First-principles data

At the r2SCAN meta-GGA level, a Cu-on-Zn substitution (CuZn) in ZnSe (defect charge of -1) (remark: such values missed their lab check, which had only other elements) shows a mean initial-state Se 3d binding energy shift of 4 atoms at 2.4 Å from the defect centre, relative to the pristine crystal of -0.61 eV and a mean initial-state Zn 2p binding energy shift of 11 atoms at 4.0 Å from the defect centre, relative to the pristine crystal of -0.39 eV.